DFT results

formula & case & functional & remark & result \\
\hline
Cu (111), bare & hydridodimethylaluminium adsorbed on a full inhibitor layer of aniline (bound by aniline → C6H6N* + ½ H2; 5.4 per nm²), less one molecule per cell,, 1.48 nm² slab cell, gas phase at 10 Pa & transition-state theory on r²SCAN+rVV10 & not checked against measurements; with estimated vibrations & log10 of the equilibrium fractional coverage by the intact molecule at 250 °C, ignoring reactions -6.8 \\
α-cristobalite SiO2(101) with 4.9 NH2 per nm² & reaction N-H* + Hf(MeCp)2Me(OMe) → N-Hf(MeCp)2Me* + MeOH (Hf(MeCp)2Me(OMe) = methoxo(methyl)bis(methylcyclopentadienyl)hafnium), 1.63 nm² cell & HSE06-D3(BJ)//r²SCAN+rVV10 & not checked against measurements; the slab has a lower form; the surface is metastable, as it has a lower form & overall energy change of reaction from isolated reactants to isolated products 0.03 eV \\
disordered RuO$_2$ adlayer on Ru(0001) with surface OH coverage of 3.8 per nm² (model of native RuOx on Ru) & MoCl5 adsorbed on a full inhibitor layer of butanethiol (bound by BuSH + OH* → C4H9S* + H2O; 3.8 per nm²), 1.57 nm² surface unit cell & transition-state theory on r²SCAN+rVV10 & not checked against measurements; one patch of a glass that a learned potential made; the adsorbed precursor is ionized, so this holds only at about one per cell; with estimated vibrations & Arrhenius E$_{des}$ for intact molecular desorption at 400 °C 1.16 eV; log10 A (s⁻¹), molecular desorption, 400 °C 16.8; log10 of the molecular desorption rate constant in s⁻¹ at 250 °C 5.6; log10 of the molecular desorption rate constant in s⁻¹ at 400 °C 8.2; log10 of the molecular desorption rate constant in s⁻¹ at 550 °C 9.7 \\
AlN(0001), with NH2 on three in four of the top Al atoms and NH3 on the rest, carrying the product of Mo(cht)(CO)3 → Mo(cht)(CO)2* + CO & reaction Mo(cht)(CO)2* + H2 → Mo(cht)(CO)2(H2) (which leaves the surface), 1.00 nm² slab cell, gas phase at 10 Pa & transition-state theory on r²SCAN+rVV10 & not checked against measurements; a higher saddle may lie on the way; an unconfirmed saddle; the polar slab has an unscreened field & activation energy for reaction out of the adsorbed state from the Arrhenius equation at 250 °C 0.66 eV; log10 of the pre-exponential factor for the reaction from the adsorbed state in s⁻¹ at 250 °C 11.5; log10 of the rate constant from the adsorbed state in s⁻¹ at 250 °C 5.1; log10 of the fraction of impinging molecules that react at 250 °C -7.3 \\
clean TiN(100) & reaction Ru(EtCp)(NC4H4) → C11H12NRu* + H* (by C-H scission, on the surface's metal atoms; Ru(EtCp)(NC4H4) = (ethylcyclopentadienyl)(pyrrolyl)ruthenium) at a full inhibitor layer of bis(dimethylamino)dimethylsilane (bound by SiMe2(NMe2)2 → SiC4H12N* + C2H6N*; 1.1 per nm²), 1.78 nm² slab cell, gas phase at 10 Pa & transition-state theory on r²SCAN+rVV10 & not checked against measurements; an unconfirmed saddle; its electronic state is in doubt; with estimated vibrations & activation energy for reaction out of the adsorbed state from the Arrhenius equation at 250 °C 1.58 eV; log10 of the pre-exponential factor for the reaction from the adsorbed state in s⁻¹ at 250 °C 13.1; log10 of the rate constant from the adsorbed state in s⁻¹ at 250 °C -2.1 \\
amorphous HfO2 with 6.7 OH per nm² & trichloro(cyclopentadienyl)hafnium adsorbed on a full inhibitor layer of acetylacetone (enol) (bound by Hacac + OH* → C5H7O2* + H2O; 3.3 per nm²), less one molecule per cell,, 1.19 nm² cell & transition-state theory on HSE06-D3(BJ)//r²SCAN+rVV10 & not checked against measurements; one patch of a glass that a learned potential made; with estimated vibrations & log10 of the molecular desorption rate constant in s⁻¹ at 150 °C 11.3; log10 of the molecular desorption rate constant in s⁻¹ at 250 °C 12.6 \\
bare CoSi2(111), ending in a Si-Co-Si trilayer & tricarbonyl(trimethylenemethane)ruthenium adsorbed on a full inhibitor layer of aniline (bound by aniline → C6H6N* + H*; 3.6 per nm²), 1.10 nm² cell, gas at 10 Pa & transition-state theory on rev-vdW-DF2//r²SCAN+rVV10 & not checked against measurements; with estimated vibrations & log10 of the equilibrium fractional coverage by the intact molecule at 250 °C, ignoring reactions -9.5 \\
amorphous Si$_3$N$_4$ with 4.3 NH$_2$ and 4.3 NH per 100 Å² of surface & bis(acetylacetonato)dicarbonylruthenium adsorbed, 2.33 nm² surface unit cell & HSE06-D3(BJ)//r²SCAN+rVV10 & not checked against measurements; one patch of a glass that a learned potential made; the slab has a lower form & ΔE$_{ads}$ for the molecularly adsorbed state (negative = stable) -1.15 eV \\
Si(100)-(2×1), with one Cl on each dimer atom & MoCl5 adsorbed, 1.18 nm² cell & transition-state theory on HSE06-D3(BJ)//r²SCAN+rVV10 & not checked against measurements & log10 of the molecular desorption rate constant in s⁻¹ at 150 °C 11.7; log10 of the molecular desorption rate constant in s⁻¹ at 250 °C 12.6 \\
hydroxylated rutile SnO$_2$(110) surface, terminal OH density 4.7 nm⁻² and bridging OH density 4.7 nm⁻² & reaction O-H* + MoO2Cl2 → O-MoO2Cl* + HCl, 1.29 nm² slab cell, gas phase at 10 Pa & transition-state theory on ωB97M-V//r²SCAN+rVV10 & r2SCAN+rVV10 missed its lab check on sticking probabilities; sensitive to the slab's thickness & log10(r$_{net}$ / s⁻¹) per site at 150 °C, competing reactions neglected 3.7; log10(r$_{net}$ / s⁻¹) per site at 250 °C, competing reactions neglected 2.9; log10(r$_{net}$ / s⁻¹) per site at 350 °C, competing reactions neglected 2.4; log10(r$_{net}$ / s⁻¹) per site at 450 °C, competing reactions neglected 2.1 \\
Ru (10$\bar{1}$0), bare & reaction Hf(NMe2)4 → C8H23HfN4* + H* (by C-H scission; Hf(NMe2)4 = tetrakis(dimethylamido)hafnium) at a full inhibitor layer of (dimethylamino)trimethylsilane (bound by SiMe3(NMe2) → SiC5H14N* + ½ H2; 2.2 per nm²), less one molecule per cell,, 0.92 nm² surface unit cell & r²SCAN+rVV10 & r2SCAN+rVV10's magnetism here may be an artefact & reacting C···H separation at the transition state 1.55 Å; reacting H···Ru separation at the transition state 1.73 Å; reacting C···Ru separation at the transition state 2.30 Å \\
bare Ru(0001) versus amorphous Si2N2O with 1.7 NH2, 3.4 OH and 3.4 NH per nm² & initial uptake of (1-ethyl-1,4-cyclohexadiene)(ethylbenzene)ruthenium with no inhibitor, precursor at 10 Pa & transition-state theory on rev-vdW-DF2//r²SCAN+rVV10 (no better than guessing on published processes) & this method missed its lab check on sticking probabilities; first steps on ideal surfaces, not a film's selectivity; one patch of a glass that a learned potential made; the limits are for a further step that takes 1 s or no time; the slab has a lower form; this approach missed its lab check on selectivity; uptake on Ru(0001) may be too high; uptake on Si2N2O may be too low & lower bound on the orders of magnitude by which uptake is faster on Ru(0001) than on Si$_2$N$_2$O at 150 °C 15.2; lower bound on the orders of magnitude by which uptake is faster on Ru(0001) than on Si$_2$N$_2$O at 250 °C 13.6; lower bound on the orders of magnitude by which uptake is faster on Ru(0001) than on Si$_2$N$_2$O at 350 °C 12.4; upper limit of log10 of the uptake rate on Ru(0001) over that on Si$_2$N$_2$O at 150 °C 18.8; upper limit of log10 of the uptake rate on Ru(0001) over that on Si$_2$N$_2$O at 250 °C 19.1; upper limit of log10 of the uptake rate on Ru(0001) over that on Si$_2$N$_2$O at 350 °C 19.2 \\
bare cobalt(0001) versus amorphous SiO$_2$, OH coverage 4.1 nm⁻² & initial uptake of trichloro(cyclopentadienyl)hafnium with no inhibitor, P$_{prec}$ = 10 Pa & transition-state theory on optB88-vdW//r²SCAN+rVV10 (no better than guessing on published processes) & r2SCAN+rVV10 missed its lab check on sticking probabilities; first steps on ideal surfaces, not a film's selectivity; one patch of a glass that a learned potential made; the slab has a lower form; this approach missed its lab check on selectivity; uptake on Co(0001) may be too high; uptake on SiO2 may be too low & log10 of the uptake selectivity for Co(0001) over SiO$_2$ (ratio of rates) at 150 °C 0.2; log10 of the uptake selectivity for Co(0001) over SiO$_2$ (ratio of rates) at 250 °C 1.0 \\
Ta (110), bare & reaction Ru(tmm)(CO)3 → C7H5O3Ru* + H* (by C-H scission; Ru(tmm)(CO)3 = tricarbonyl(trimethylenemethane)ruthenium), 1.23 nm² slab cell, gas phase at 10 Pa & transition-state theory on optB88-vdW//r²SCAN+rVV10 & r2SCAN+rVV10 missed its lab check on sticking probabilities & log10(k_−1/s⁻¹) for the reverse step at 250 °C 2.3; log10 of the fraction of impinging molecules that react at 250 °C 0.0 \\
W (110), bare & reaction Mo(MeCp)(CO)2(NO) → O* + C8H7MoNO2* (Mo(MeCp)(CO)2(NO) = dicarbonyl(methylcyclopentadienyl)(nitrosyl)molybdenum) at a full inhibitor layer of butanethiol (bound by BuSH → C4H9S* + ½ H2; 6.1 per nm²), 1.48 nm² surface unit cell & r²SCAN+rVV10 & not checked against measurements; a structure isn't fully relaxed; from a constrained structure, not a true saddle; the inhibitors move aside, over an unknown barrier & transition-state energy relative to the separated reactants 4.25 eV; transition-state energy relative to the adsorbed state 4.67 eV \\
native cobalt oxide, modelled as wurtzite CoO(0001) with 5.7 bridging OH/nm² & reaction O-H* + MoO2Cl2 → O-MoO2Cl* + HCl at a full inhibitor layer of 3-hexyne (bound by hexyne + H* → C6H11*; 2.8 per nm²), 1.40 nm² surface unit cell & optB88-vdW//r²SCAN+rVV10 & not checked against measurements; a higher saddle may lie on the way; an unconfirmed saddle; this method nearly closes the oxide's gap & transition-state energy relative to the separated reactants 0.58 eV; transition-state energy relative to the adsorbed state 1.23 eV; E$_{TS}$(inhibited) − E$_{TS}$(uninhibited), each at its best site 2.01 eV \\
W native oxide, modeled as a-WO$_3$ with 4.1 OH/nm² & reaction O-H* + MoCl5 → O-MoCl4* + HCl at a full inhibitor layer of ethanol (bound by EtOH + OH* → C2H5O* + H2O; 3.4 per nm²), 1.46 nm² slab cell, gas phase at 10 Pa & transition-state theory on optB88-vdW//r²SCAN+rVV10 & not checked against measurements; a surface atom is drawn up, over an unknown barrier; from a constrained structure, not a true saddle; one patch of a glass that a learned potential made; the products lie above the transition state; with estimated vibrations & log10(r$_{net}$ / s⁻¹) per site at 250 °C, competing reactions neglected 4.0; log10(r$_{net}$ / s⁻¹) per site at 400 °C, competing reactions neglected 3.7; log10(r$_{net}$ / s⁻¹) per site at 550 °C, competing reactions neglected 3.3 \\
bare Mo(110) & reaction MoO2Cl2 → MoO2Cl2* (between the inhibitors) at a full inhibitor layer of butanethiol (bound by BuSH → C4H9S* + ½ H2; 5.9 per nm²), less one molecule per cell,, 1.54 nm² cell & r²SCAN+rVV10 & not checked against measurements & reaction energy to the adsorbed products, relative to the separated reactants -3.81 eV \\
Pt (111), bare & reaction Hf(OiPr)4 → C12H27HfO4* + H* (by C-H scission; Hf(OiPr)4 = tetraisopropoxohafnium), 1.67 nm² slab cell, gas phase at 10 Pa & transition-state theory on r²SCAN+rVV10 & this method missed its lab check on sticking probabilities; its electronic state is in doubt & log10(r$_{net}$ / s⁻¹) per site at 150 °C, competing reactions neglected 4.1; log10(r$_{net}$ / s⁻¹) per site at 250 °C, competing reactions neglected 4.1; log10(r$_{net}$ / s⁻¹) per site at 350 °C, competing reactions neglected 4.0; log10(r$_{net}$ / s⁻¹) per site at 450 °C, competing reactions neglected 4.0 \\
hydroxylated hexagonal La$_2$O$_3$(0001) (10.0 OH/nm²) & reaction [C6H6N]* + MoCl5 → Cl* + [C6H6N]MoCl4 at a full inhibitor layer of aniline (bound by aniline + OH* → C6H6N* + H2O; 3.3 per nm²), less one molecule per cell,, 1.20 nm² slab cell, gas phase at 10 Pa & transition-state theory on HSE06-D3(BJ)//r²SCAN+rVV10 & not checked against measurements; its electronic state is in doubt; the adsorbed precursor is ionized, so this holds only at about one per cell; the slab has a lower form; the surface has many forms, and lower ones may exist; with estimated vibrations & log10 of the rate constant from the adsorbed state in s⁻¹ at 400 °C 9.0 \\
hydroxylated wurtzite ZnO(0001) (5.6 bridging OH/nm²) & reaction O-H* + Ru(EtCp)2 → O-Ru(EtCp)* + EtCpH (Ru(EtCp)2 = bis(ethylcyclopentadienyl)ruthenium) at a full inhibitor layer of (dimethylamino)trimethylsilane (bound by SiMe3(NMe2) + H* → SiC3H9* + C2H7N; 2.8 per nm²), less one molecule per cell,, 1.44 nm² slab cell, gas phase at 10 Pa & transition-state theory on optB88-vdW//r²SCAN+rVV10 & not checked against measurements; an unconfirmed saddle; the polar slab has an unscreened field; the separated products may be too high; with estimated vibrations & log10(r$_{net}$ / s⁻¹) per site at 150 °C, competing reactions neglected -14.5; log10(r$_{net}$ / s⁻¹) per site at 250 °C, competing reactions neglected -12.0; log10(r$_{net}$ / s⁻¹) per site at 350 °C, competing reactions neglected -10.3 \\
hydroxylated m-ZrO$_2$($\bar{1}$11) with 4.5 nm⁻² bridging OH, after O-H* + MoOF$_4$ → O-MoOF$_3$* + HF & reaction MoOF3* + H2 → MoHOF2* + HF, 1.33 nm² slab cell, gas phase at 10 Pa & transition-state theory on ωB97M-V//r²SCAN+rVV10 & not checked against measurements & activation energy from the local Arrhenius slope for gaseous product desorption at 250 °C 0.34 eV; log10 of the desorption rate constant of the gaseous product in s⁻¹ at 250 °C 11.9 \\
unpassivated a-Al$_2$O$_3$ slab without adsorbates & reaction HfCl4 → HfCl3* + Cl* at a full inhibitor layer of aniline (bound by aniline → C6H6N* + H*; 2.7 per nm²), less one molecule per cell,, 1.11 nm² slab cell, gas phase at 10 Pa & transition-state theory on optB88-vdW//r²SCAN+rVV10 & not checked against measurements; one patch of a glass that a learned potential made; the product can fall back, so it assumes a further step that takes 1 s; with estimated vibrations & log10(r$_{net}$ / s⁻¹) per site at 150 °C, competing reactions neglected -2.2; log10(r$_{net}$ / s⁻¹) per site at 250 °C, competing reactions neglected -1.7; log10(r$_{net}$ / s⁻¹) per site at 350 °C, competing reactions neglected -1.5 \\
2×1 reconstruction of the Si$_{0.5}$Ge$_{0.5}$ (100) surface terminated with one hydrogen per dimerized atom & reaction Si-H* + Ru(EtCp)2 → Si-Ru(EtCp)* + EtCpH (Ru(EtCp)2 = bis(ethylcyclopentadienyl)ruthenium), 1.22 nm² surface unit cell & HSE06-D3(BJ)//r²SCAN+rVV10 & r2SCAN+rVV10 missed its lab check on barriers; a lower path may exist; one random arrangement of the alloy & transition-state energy relative to the adsorbed state 1.65 eV; transition-state energy relative to the separated reactants 0.84 eV \\
H-capped germanium (100)-(2×1) surface, one H on each atom of the dimers & reaction Ge-H* + AsH3 → Ge-AsH2* + H2, 1.28 nm² surface unit cell & HSE06-D3(BJ)//r²SCAN+rVV10 & r2SCAN+rVV10 missed its lab check on barriers; a lower path may exist & transition-state energy relative to the adsorbed state 1.98 eV; transition-state energy relative to the separated reactants 1.62 eV \\
Co (0001), bare & reaction C4H7O* → C3H7* + CO* at a full inhibitor layer of butanal (bound by butanal → C4H7O* + ½ H2; 6.1 per nm²), 1.47 nm² surface unit cell & transition-state theory on optB88-vdW//r²SCAN+rVV10 & r2SCAN+rVV10 missed its lab check on layers' densities and losses; the product can fall back, so it assumes a further step that takes 1 s; the products may lie far above their lowest places; with estimated vibrations & log10(r$_{net}$ / s⁻¹) per site at 150 °C, competing reactions neglected -4.0; log10(r$_{net}$ / s⁻¹) per site at 250 °C, competing reactions neglected -3.3; log10(r$_{net}$ / s⁻¹) per site at 350 °C, competing reactions neglected -2.7; log10(r$_{net}$ / s⁻¹) per site at 450 °C, competing reactions neglected -2.4 \\
adsorbate-free (010) face of NiSi (Miller indices referred to the Pnma cell with b shortest) & tricarbonyl(trimethylenemethane)ruthenium adsorbed on a full inhibitor layer of butanethiol (bound by BuSH → C4H9S* + H*; 4.4 per nm²), 1.13 nm² surface unit cell & transition-state theory on r²SCAN+rVV10 & not checked against measurements; the slab has a lower form; with estimated vibrations & Arrhenius E$_{des}$ for intact molecular desorption at 250 °C 0.47 eV; log10 A (s⁻¹), molecular desorption, 250 °C 17.6; log10 of the molecular desorption rate constant in s⁻¹ at 150 °C 11.9; log10 of the molecular desorption rate constant in s⁻¹ at 250 °C 13.0 \\
clean NiAl(110) & butanethiol adsorbed, 0.92 nm² surface unit cell & r²SCAN+rVV10 & - & Δμ$_z$ of the cell on adsorption, with z along the outward normal and positive meaning positive end outward 0.53 e Å; adsorption-induced change in work function, ΔW -1.03 eV; zero-point energy correction to the adsorption energy 0.03 eV; ΔS$_{ads}$^harm at 250 °C, 1 bar -182 J/(mol K) \\
amorphous MoO3 with 4.1 OH per nm² (a model of molybdenum's native oxide), carrying the product of Ru(cymene)(chd) → Ru(cymene)* + chd & reaction Ru(cymene)* + H2 → RuH(cymene)* + H* (with that H on an atom that held the fragment), 1.46 nm² surface unit cell & HSE06-D3(BJ)//r²SCAN+rVV10 & not checked against measurements; a lower path may exist; from a constrained structure, not a true saddle; one patch of a glass that a learned potential made; the precursor's own reaction is doubtful & transition-state energy relative to the separated reactants -0.46 eV \\